Computed values

Formula  Symmetry  Case  Theory  Remark  Result
gas-phase reaction NbF4(NMe2) → NbF4 + NMe2  -  -  CCSD(T)//PBE0-D3(BJ)  not checked against measurements  bond strength as the dissociation enthalpy at T = 298 K 308.9 kJ/mol
clean Rh(111) surface  -  Cl atom (in Cl2Si; bonded to Si, and to Rh of the surface) of reacted SiH2Cl2 (split into Cl2Si (on Rh) and 2 × H (on Rh)), coverage 1.01 per nm²  r2SCAN+rVV10  other products may be lower  d(Cl–Si) 2.16 Å; r(Cl_ads–Rh_surf) 2.52 Å; z coordinate relative to the highest non-hydrogen atom of the slab without adsorbate 2.6 Å
gas-phase reaction Al(OEt)3 → Al(OEt)2 + OEt  -  -  ωB97M(2)//PBE0-D3(BJ)  not checked against measurements  bond strength as the dissociation enthalpy at T = 298 K 474.8 kJ/mol
polar Pca2₁ ZrO2 containing Ba on 6.25% of cation sites together with compensating O-site vacancies on 3.12% of O sites  -  (001) film at 0% biaxial strain, one quasi-random Zr30Ba2O62 cell  DFT (LDA)  not checked against measurements  computed band gap (counting any defect levels) 3.62 eV
antipolar orthorhombic Pbca Hf0.25Zr0.75O2 with a cerium cation fraction of 6.25%  -  stress-free, one quasi-random Zr23Hf7Ce2O64 cell  DFT-PBEsol  -  smallest of the three pseudocubic lattice parameters 5.044 Å; b_pc (a_pc ≤ b_pc ≤ c_pc) 5.092 Å; longest pseudocubic lattice parameter 5.257 Å
Tm-doped tetragonal (P42/nmc) ZrO2 with Tm on 12.5% of cation sites and compensating vacancies on 3.12% of O sites  -  stress-free, one quasi-random Zr28Tm4O62 cell  r2SCAN+rVV10  -  average Bader charge of Tm 2.23 e; average Bader charge of Zr 2.69 e; average Bader charge of O -1.36 e
calcium and tungsten co-doped Hf0.5Zr0.5O2, antipolar orthorhombic phase (Pbca), at 6.25% and 6.25% of cation sites, respectively  -  stress-free, one quasi-random Hf14Zr14Ca2W2O64 cell  HSE06 on r2SCAN+rVV10 geometries  not checked against measurements  E − E_Pca2_1 -8.1 meV per formula unit
O* + HF* → F* + OH* on W(110)  -  -  harmonic transition-state theory on RPBE//rev-vdW-DF2  -  log10 of the forward rate constant in s⁻¹ at 200 °C, per site at unit coverages 10.6; log10 of the forward rate constant in s⁻¹ at 300 °C, per site at unit coverages 10.8; log10 of the forward rate constant in s⁻¹ at 400 °C, per site at unit coverages 10.9; log10 k_b (s⁻¹ per site, unit coverages) at 300 °C 11.0
Sr2Pd  Pnma  r2SCAN structure, axes b < a < c  r2SCAN with spin–orbit coupling  -  ballistic conductance per unit area across the (111) plane 0.170 ×10¹⁵ S/m²
vapor-phase reaction of Co(acac)2 with AlH3 to form CoH(acac) and AlH2(acac)  -  acac: acetylacetonate  ωB97M-V//ωB97X-D3(BJ)  not checked against measurements; one step's saddle wasn't found in DFT  transition-state enthalpy at 298 K (relative to the separated reactants, quartet path, step 2 of 2) -116.0 kJ/mol
layered hexagonal (held flat) GaN with Ca on 12.5% of the cation sites and compensating vacancies on 4.17% of the N sites  -  stress-free, one quasi-random Ga42Ca6N46 cell  r2SCAN+rVV10  the same calculation in HSE06 missed its lab check  computed band gap (counting any defect levels) 0.48 eV
amorphous In-Zn mixed oxide with a molar In-to-Zn ratio of 1:2  -  In atom (bonded to 6 O; to 5 O without the defect; 2.77 Å from the defect) at interstitial H (charge -1; as a hydroxyl; nearest metals In at 2.6 Å, Zn at 2.7 Å, In at 2.8 Å, Zn at 2.8 Å and Zn at 2.9 Å)  LAK on r2SCAN geometries  such values missed their lab check, which had only other elements; a learned potential made the glass; metals trap two of the electrons, and in HSE06 such forms are almost never as stable as charge +1; includes a lasting rearrangement of the glass  ¹¹⁵In NMR quadrupolar coupling parameter C_Q -191 MHz
native oxide of Co metal (wurtzite CoO(0001) model, 5.7 bridging OH groups per nm²)  -  reaction [C2H3O2]* + Hf(NMe2)4 → NMe2* + [C2H3O2]Hf(NMe2)3* (Hf(NMe2)4 = tetrakis(dimethylamido)hafnium) at a full inhibitor layer of acetic acid (bound by AcOH + OH* → C2H3O2* + H2O; 5.7 per nm²), less one molecule per cell,, 1.40 nm² cell  HSE06-D3(BJ)//r2SCAN+rVV10  not checked against measurements; other bonds change too; the top may be a constrained point on the way into the layer  transition-state level, with the zero of energy at the separated reactants 1.59 eV
gaseous Ti(NH2)3⁺  -  singlet, cation of: triamidotitanium  ωB97X-D3(BJ)  -  Ti(center)–N(ligand) distance 1.831 Å; θ(N–Ti–N) 120 °
bare TiN(100)  -  reaction [C2H3O2]* + MoF6 → F* + [C2H3O2]MoF5* at a full inhibitor layer of acetic acid (bound by AcOH → C2H3O2* + ½ H2; 5.6 per nm²), less one molecule per cell,, 1.78 nm² cell  optB88-vdW//r2SCAN+rVV10  not checked against measurements  transition-state level, with the zero of energy at the separated reactants -1.48 eV; activation barrier relative to the adsorbed state 1.99 eV
hydroxylated monoclinic HfO2(-111) slab carrying 2.3 bridging and 2.3 terminal OH groups per square nanometer  -  band of the bend of CH bonded to two C (the 4th highest in wavenumber of 9 such; 2 modes per cell) at the reacting site after the step OH* + aniline → NHPh* + H2O, 1.3 nm² cell  rev-vdW-DF2  such values missed their lab check in r2SCAN+rVV10; the product may have lower forms  intensity-weighted mean harmonic frequency 1158 cm-1
amorphous InGaZnO4 of low density (5.53 g/cm³)  -  O atom (bonded to 2 In and 1 Ga; 3.76 Å from the defect) at an O vacancy holding one H (charge -1; as H on metal; the missing O was bonded to 2 In and 1 Ga; nearest metals In at 1.9 Å, Ga at 1.9 Å, In at 2.1 Å, Zn at 3.9 Å and Zn at 3.9 Å)  HSE06 on r2SCAN geometries  such values missed their lab check; a learned potential made the glass; metals trap two of the electrons, and in HSE06 such forms are almost never as stable as charge +1  ¹⁷O quadrupolar coupling constant C_Q 5.28 MHz
TiI3 on Si/Ti-terminated Ti5Si3(0001)  -  -  rev-vdW-DF2  this method missed its lab check on binding energies  Gibbs adsorption energy within the harmonic approximation at 200 °C and 10 Pa -3.50 eV; Gibbs adsorption energy within the harmonic approximation at 300 °C and 10 Pa -3.21 eV; Gibbs adsorption energy within the harmonic approximation at 400 °C and 10 Pa -2.93 eV
low quartz (SiO2)  -  As-F pair (As_Si–F_i), charge +1, spin 1/2, about C1 symmetry, nucleus: O with 1 As at 1.68 Å and 1 Si at 1.68 Å, 2.38 Å from the atom with the most spin  DFT-HSE06  -  a_iso(¹⁷O) -1.69 MHz; anisotropic ¹⁷O hyperfine coupling constant b (A∥ = a + 2b) -7.59 MHz; ¹⁷O quadrupole coupling constant -9.42 MHz; quadrupolar asymmetry parameter η_Q 0.34; site spin magnetisation (Voronoi-cell integration) 0.037 electrons; net s-electron spin within the atom's projector augmented-wave sphere 0.001 electrons
gaseous pentakis(dimethylamido)niobium (Nb(NMe2)5)  -  N atom (bonded to 2 C and Nb; N-C 1.44 to 1.45 Å, N-Nb 2.03 Å; one of 4 alike), isolated molecule  r2SCAN on r2SCAN+rVV10 geometries  -  N Bader charge (ground state) -1.24 e; atoms-in-molecules (AIM) charge on N with the core vacancy present and its charge counted -1.19 e; initial-state N 1s CLS range over like atoms (max − min) 0.07 eV
the gas-phase dissociative electron attachment e⁻ + PH2(OMe) → PH(OMe) + H⁻  -  -  CCSD(T)//ωB97X-D3(BJ)  not checked against measurements  thermochemical onset at 0 K 2.58 eV
YAl3N4  Cm  Ru at an interstitial site (Ru_i), an ordered alloy  DFT-r2SCAN  the guest may have taken a host atom's site; this charge state isn't settled  QTAIM charge of the Ru atom with the defect in the +2 charge state 0.68 e
first transition state in the aqueous cleavage of the B-N bond of B(OH)2-NHBH2 (a cluster model of boron nitride) by water  -  3 further explicit waters, in pure water, associative path; at this point: B-O forms  ωB97M-V/SMD//B3LYP-D4  -  bond order (Wiberg) of the B–N linkage to the departing fragment 0.84; partial charge on the central B from IAO population analysis 0.87 e; intrinsic atomic orbital (IAO) charge of the departing nitrogen -0.81 e; bond order (Wiberg) of the nascent B–O bond 0.35
boron substituted for one ruthenium atom 4.2 Å beneath the CsCl-type RuSi(110) surface terminated by both ruthenium and silicon  -  B relaxes off the site  rev-vdW-DF2  -  z(B) − z(top atoms of clean surface) -3.23 Å; off-centre displacement of the boron atom 1.90 Å; B–Si NN distance 1.88 Å; B–Ru NN distance 2.13 Å; q_Bader(B) -1.21 e; largest atomic displacement in the host lattice 0.48 Å
GeAsSe  Pnna  O at an interstitial site (O_i)  r2SCAN+rVV10  -  minimum O–As interatomic distance in charge state 0 1.81 Å; minimum O–Ge interatomic distance in charge state -2 1.85 Å
V_O in a stack of (010) m-ZrO2 between (001) TiN electrodes  -  4.6 Å from the electrode's outer plane at interface 1, in the monoclinic ZrO2, at a site bonded to 3 Zr, 9.2×10¹³ per cm²  DFT-r2SCAN  one site in one model; includes another atom's leaving its site; the charge is unsure  charge state adopted at the electrode's Fermi energy 1 e
Cu3Sn  P63/mmc  -  TASK  not checked against measurements  resistivity–mean free path product for transport along a, constant-λ approximation 9.91 ×10⁻¹⁶ Ω m²; ρ₀λ product along c (constant mean free path approximation) 9.86 ×10⁻¹⁶ Ω m²; orientation-averaged ρ₀λ figure of merit in the constant-mean-free-path approximation 9.89 ×10⁻¹⁶ Ω m²
CHCCHCHCHO on Mo(110)  -  -  optB88-vdW//rev-vdW-DF2  the same calculation in rev-vdW-DF2 missed its lab check on binding energies  Gibbs adsorption energy within the harmonic approximation at 200 °C and 10 Pa -4.40 eV; Gibbs adsorption energy within the harmonic approximation at 300 °C and 10 Pa -4.06 eV; Gibbs adsorption energy within the harmonic approximation at 400 °C and 10 Pa -3.73 eV
gaseous n-C3F7  -  name: heptafluoropropyl radical  ωB97X-D3(BJ)  -  zero-point vibrational energy 1.015 eV
gas-phase reaction HCOOH → COOH + H  -  -  a collision-limit estimate on r2SCAN-D4//PBE0-D3(BJ) with Lindemann falloff  not checked against measurements  upper-limit log10 k (k in s⁻¹) at 300 °C with 100 Pa of N2 as bath gas -22.2
gas-phase dissociation GaPhCl2⁺ → GaCl2⁺ + Ph  -  -  ωB97M-V//ωB97X-D3(BJ)  not checked against measurements  D(0 K) 2.51 eV
gaseous AuI  -  name: gold monoiodide  binary-encounter-Bethe (BEB) theory on Hartree-Fock orbitals with an ωB97M-V threshold  not checked against measurements; its ionization threshold is unsure; Hartree-Fock's electronic state may differ from DFT's  total electron impact ionisation cross-section at 70 eV 11.5 Å²; total electron impact ionisation cross-section at 100 eV 10.8 Å²; total electron impact ionisation cross-section at 200 eV 8.32 Å²; total electron impact ionisation cross-section at 500 eV 4.83 Å²; total electron impact ionisation cross-section at 1000 eV 2.92 Å²